{"compound": "Si substituting for Mo at the coincidence interface of tetragonal MoSi2(110) with Ru(0001)", "system": "one antisite atom per 1.24 nm², matched at 7:19 surface cells, rotated by 4.2°, Ru strained by 1.6% and 1.3%", "method": "PBEsol", "remark": "the same calculation in r2SCAN missed its lab check; an idealized interface, with no sites tried inside the Ru; a lower structure may exist; a lower, rearranged form isn't counted; the conductor would break within itself first", "Rice–Wang ΔW_sep per antisite atom, antisite on the MoSi₂ fracture surface (negative = embrittling) [eV]": -0.89}
{"compound": "Al replacing Cu at the (112)[11̄0] STGB in θ-CuAl₂", "system": "antisite atoms at a planar density of 1 per 0.83 nm²", "method": "PBEsol", "remark": "not checked against measurements; the fracture surfaces are metastable", "Rice-Wang change in cleavage energy per antisite atom, negative when the antisite atom embrittles, with the atom at its minimum-energy site on either fracture surface [eV]": -0.42}
{"compound": "Cu substituting for Al at the coincidence interface of Al-terminated θ-CuAl2(001) with two sheets of graphene", "system": "a single antisite per 1.08 nm², commensurate at 3:20 surface unit cells, relative rotation 15°, graphene under 3.5% and -0.4% strain", "method": "RPBE+D4", "remark": "the same calculation in r2SCAN missed its lab check; an idealized interface, with no sites tried inside the graphene", "Rice–Wang ΔW_sep per antisite atom, antisite on the CuAl₂ fracture surface (negative = embrittling) [eV]": -0.06}
{"compound": "W substituting for Si at the coincidence interface of tetragonal WSi2(110) with Ti-terminated TiN(111)", "system": "one antisite atom per 0.71 nm², matched at 4:9 surface cells, rotated by 0.2°, TiN strained by 1.2% and 0.4%", "method": "PBEsol", "remark": "the same calculation in r2SCAN missed its lab check; an idealized interface, with no sites tried inside the TiN; the conductor would break within itself first", "Rice–Wang ΔW_sep per antisite atom, antisite on the TiN fracture surface (negative = embrittling) [eV]": 3.03}
{"compound": "Al-for-Ni substitution at the Σ5 (310)[001] symmetric tilt grain boundary in NiAl of CsCl type", "system": "antisite atoms at a planar density of 1 per 0.78 nm²", "method": "r2SCAN", "remark": "not checked against measurements; the host has moments that may be an artifact", "Rice-Wang change in cleavage energy per antisite atom, negative when the antisite atom embrittles, with the atom at its minimum-energy site on either fracture surface [eV]": -1.21, "change in the work of separation per unit area, antisite atom at its most stable site on either fracture surface [J/m²]": -0.25, "antisite free-surface segregation energy, preferred site on either fracture surface vs bulk NiAl substitutional site (negative if favourable) [eV]": -2.15}
{"compound": "Co substituting for Si at the coincidence interface of B20 CoSi(001) with Ru(0001)", "system": "one antisite defect in every 0.96 nm², 5:15 surface cells coincident, 11.6° twist, Ru lattice strained by 2.5% and -1.4%", "method": "PBEsol", "remark": "the same calculation in r2SCAN missed its lab check; an idealized interface, with no sites tried inside the Ru; the interface was relaxed in a higher electronic state; the conductor would break within itself first", "Rice–Wang ΔW_sep per antisite atom, antisite on the CoSi fracture surface (negative = embrittling) [eV]": 0.18}
{"compound": "Ru substituting for Al at the Σ3 (112)[11̄0] symmetric tilt grain boundary in RuAl with the CsCl structure", "system": "antisite atoms at a planar density of 1 per 0.87 nm²", "method": "r2SCAN", "remark": "not checked against measurements; the host has moments that may be an artifact", "Rice-Wang change in cleavage energy per antisite atom, negative when the antisite atom embrittles, with the atom at its minimum-energy site on either fracture surface [eV]": 0.77, "change in the work of separation per unit area, antisite atom at its most stable site on either fracture surface [J/m²]": 0.14, "antisite free-surface segregation energy, preferred site on either fracture surface vs bulk RuAl substitutional site (negative if favourable) [eV]": -0.22}
{"compound": "Co substituting for Si at the coincidence interface of Si-terminated CoSi2(111) with β-Si3N4(0001)", "system": "one antisite atom per 0.49 nm², matched at 4:1 surface cells, rotated by 0°, Si3N4 strained by -1.2% and -1.2%", "method": "r2SCAN", "remark": "this method missed its lab check; an idealized interface, with no sites tried inside the Si3N4; the fracture surfaces are metastable", "Rice–Wang ΔW_sep per antisite atom, antisite on the CoSi₂ fracture surface (negative = embrittling) [eV]": -0.83, "work-of-separation change per unit area with the antisite atom on the CoSi₂ fracture surface [J/m²]": -0.27}
{"compound": "Ni substituting for Si at the coincidence interface of Pnma NiSi(010) with Ta-terminated WC-type TaN(0001)", "system": "1.42 nm² per antisite atom, 5:19 surface unit cells, rotation angle 7.4°, misfit strains of 3.5% and -3% taken up by TaN", "method": "RPBE", "remark": "the same calculation in r2SCAN missed its lab check; an idealized interface, with no sites tried inside the TaN; the conductor would break within itself first", "Rice–Wang ΔW_sep per antisite atom, antisite on the TaN fracture surface (negative = embrittling) [eV]": 0.41}
{"compound": "Al_Ni at the NiAl(110)/α-quartz SiO₂(0001) coincidence interface with O-terminated SiO₂", "system": "1.74 nm² per antisite atom, 15:8 surface unit cells, rotation angle 30°, misfit strains of 2.9% and 0.8% taken up by SiO₂", "method": "PBEsol", "remark": "the same calculation in r2SCAN missed its lab check; an idealized interface, with no sites tried inside the SiO2; the partner has distorted; the conductor would break within itself first; the fracture surfaces are metastable; the bare oxygen-rich face may have a lower form", "Rice–Wang ΔW_sep per antisite atom, antisite on the NiAl fracture surface (negative = embrittling) [eV]": -0.47}
{"compound": "Ti substituting for Si at the coincidence interface of C54 TiSi2(001) with bcc Ta(110)", "system": "one antisite atom per 1.18 nm², matched at 6:15 surface cells, rotated by 10.7°, Ta strained by 1.6% and 0.2%, with a the shortest axis and c the longest", "method": "r2SCAN", "remark": "this method missed its lab check; an idealized interface, with no sites tried inside the Ta; the conductor would break within itself first", "Rice–Wang ΔW_sep per antisite atom, antisite on the TiSi₂ fracture surface (negative = embrittling) [eV]": 0.04, "work-of-separation change per unit area with the antisite atom on the TiSi₂ fracture surface [J/m²]": 0.01}
{"compound": "Si substituting for Co at the coincidence interface of B20 CoSi(001) with bcc Ta(110)", "system": "one antisite defect in every 1.15 nm², 6:15 surface cells coincident, 1° twist, Ta lattice strained by 2.7% and -3.2%", "method": "r2SCAN", "remark": "this method missed its lab check; an idealized interface, with no sites tried inside the Ta; the host has moments that may be an artifact; the interface was relaxed in a higher electronic state; the conductor would break within itself first", "Rice–Wang ΔW_sep per antisite atom, antisite on the CoSi fracture surface (negative = embrittling) [eV]": -0.13, "work-of-separation change per unit area with the antisite atom on the CoSi fracture surface [J/m²]": -0.02}
{"compound": "Si substituting for W at the (103)[010] symmetric tilt grain boundary in C11b WSi2", "system": "one antisite atom per 1.00 nm²", "method": "r2SCAN", "remark": "not checked against measurements", "Rice-Wang change in cleavage energy per antisite atom, negative when the antisite atom embrittles, with the atom at its minimum-energy site on either fracture surface [eV]": -3.58, "change in the work of separation per unit area, antisite atom at its most stable site on either fracture surface [J/m²]": -0.58, "antisite free-surface segregation energy, preferred site on either fracture surface vs bulk WSi₂ substitutional site (negative if favourable) [eV]": -5.14}
{"compound": "Si_Ni substitutional defect at the Σ5 (310)[001] symmetric tilt GB in NiSi₂ (fluorite)", "system": "antisite atoms at a planar density of 1 per 0.92 nm²", "method": "r2SCAN", "remark": "not checked against measurements; the fracture surfaces are metastable; the cut leaves faces that lie above the crystal's plain ones", "segregation energy at the free surface minus that at the interface per antisite atom (both negative if bound), with the antisite atom in its as-cleaved surface site [eV]": -0.77, "change in the work of separation per area (antisite atom left where the cleavage finds it) [J/m²]": -0.13, "free-surface segregation energy from a substitutional site in bulk NiSi2 (negative if bound) (antisite atom left where the cleavage finds it) [eV]": -2.37}
{"compound": "Ti substituting for Si at the coincidence interface of C54 TiSi2(001) with Ru(0001)", "system": "one antisite atom per 0.79 nm², matched at 1:3 surface cells, rotated by 29.9°, Ru strained by 2% and 1.4%, with a the shortest axis and c the longest", "method": "RPBE", "remark": "the same calculation in r2SCAN missed its lab check; an idealized interface, with no sites tried inside the Ru; the conductor would break within itself first", "change in work of separation per antisite atom (Rice–Wang), antisite on the Ru fracture surface, negative for embrittlement [eV]": -0.14}
{"compound": "Sc substituting for Al at the metastable form of the coincidence interface of Al3Sc(111) with N-terminated wurtzite AlN(000-1)", "system": "1.16 nm² per antisite atom, 4:13 surface unit cells, rotation angle 13.9°, misfit strains of 3.2% and 3.2% taken up by AlN", "method": "r2SCAN", "remark": "this method missed its lab check; an idealized interface, with no sites tried inside the AlN; the clean interface may be only metastable; the fracture surfaces are metastable; a lower, rearranged form isn't counted; the conductor would break within itself first; includes a transfer of charge that parted faces wouldn't have", "Rice–Wang ΔW_sep per antisite atom, antisite on the AlN fracture surface (negative = embrittling) [eV]": -2.79, "work-of-separation change per unit area with the antisite atom on the AlN fracture surface [J/m²]": -0.39}